{"compound": "CaCoO₆Te", "space_group": "P312, No. 149", "method": "r²SCAN", "electron spin polarization in an energy window around E_F [%]": -85.13, "largest local magnetic moment (spin contribution) [Bohr magnetons]": 0.849}
{"compound": "Cu₂Pt₉W", "space_group": "P4/mmm, No. 123", "system": "cobalt dopant on a copper site, 1 in 8", "method": "GGA-PBEsol", "electron spin polarization in an energy window around E_F [%]": -6.15}
{"compound": "V2WMoTe8", "space_group": "Pmm2", "system": "Se substituting for Te (next to 2 Mo and 1 V), 1 in 16", "method": "r²SCAN+rVV10", "remark": "doubtful: the average over energy may be far from the value at the Fermi level itself, and can even change the other way", "electron spin polarization in an energy window around E_F [%]": -23.62}
{"compound": "F₈LaPd₂", "space_group": "C2/m, No. 12", "system": "nickel dopant on a palladium site, 1 in 6", "method": "r²SCAN", "remark": "doubtful", "electron spin polarization in an energy window around E_F [%]": -42.79, "total magnetic moment per cell [Bohr magnetons]": 1}
{"compound": "CoIn₂", "system": "(101) surface slab, about 8 Å thick, with Ir for the outermost Co", "method": "r²SCAN", "electron spin polarization in an energy window around E_F [%]": -17.81, "largest local magnetic moment (spin contribution) [Bohr magnetons]": 1.003}
{"compound": "UPdSb2", "space_group": "P4/nmm", "system": "neutral U-on-Pd antisite, 32-atom cell", "method": "rVV10", "electron spin polarization in an energy window around E_F [%]": 0.58, "total magnetic moment per cell [Bohr magnetons]": 4.311, "largest local magnetic moment (spin contribution) [Bohr magnetons]": 2.243}
{"compound": "BiCu₂La₃O₈", "space_group": "P4mm, No. 99", "system": "gold dopant on a copper site (site 1 of 2), 1 in 4", "method": "r²SCAN", "remark": "doubtful", "electron spin polarization in an energy window around E_F [%]": -8.16}
{"compound": "Ag₂BaF₈Ir", "space_group": "P2/m, No. 10", "system": "neutral lithium interstitial defect, 36-atom cell", "method": "r²SCAN", "electron spin polarization in an energy window around E_F [%]": -57.83, "total magnetic moment per cell [Bohr magnetons]": 2, "largest local magnetic moment (spin contribution) [Bohr magnetons]": 0.494}
{"compound": "Al₆NiTi", "space_group": "C2/m, No. 12", "system": "(010) slab, 3.9 Å film", "method": "DFT-LDA", "remark": "doubtful: the smearing may have much effect on the result", "electron spin polarization in an energy window around E_F [%]": 10.98, "largest local magnetic moment (spin contribution) [Bohr magnetons]": 0.453}
{"compound": "Cl₆Li₂Os", "space_group": "R-3, No. 148", "method": "r²SCAN+D3(BJ)", "electron spin polarization in an energy window around E_F [%]": -99.38, "largest local magnetic moment (spin contribution) [Bohr magnetons]": 1.313}
{"compound": "Cu3Au-type InNi₃", "system": "manganese dopant on an indium site, 1 in 8", "method": "r²SCAN", "remark": "doubtful: the average over energy may be far from the value at the Fermi level itself, and can even change the other way", "electron spin polarization in an energy window around E_F [%]": -45.56}
{"compound": "FePdRhZn", "space_group": "F-43m, No. 216", "system": "(110) slab, 8.4 Å film", "method": "HSE", "remark": "doubtful", "electron spin polarization in an energy window around E_F [%]": -14.51}